Calculated properties

AgBiSnSe3 (#156) by HSE (remark: without spin-orbit coupling) => computed band gap 0.45 eV